Simulation summary

A surface Mo atom (bonded to 10 Mo, and to F of the adsorbate; level with the adsorbate-free surface's top heavy atom; one of 2 alike) beside reacted HF (split into F (on Mo) and H (on Mo)) on bare Mo(110) (coverage 0.89 per nm²) was studied in RPBE ΔSCF on r²SCAN+rVV10 geometries (remark: its lab check passed, but had no case like this; other products may be lower), where its binding energy Eb of the molybdenum 3d5/2 level with respect to the Fermi energy after calibration to one experimental line equals 227.78 eV and its Mo 3d5/2 binding energy shift relative to the substrate peak equals -0.12 eV.